Computed values

Ti2IrPtNi2Al2 in P-4m2 by DFT-HSE06 => D(E) averaged from about 0.2 eV below to about 0.2 eV above EF 0.574 states/eV per atom
Y3Co2Zn in P4/mmm by DFT-PBEsol => formation energy per atom -0.2 eV/atom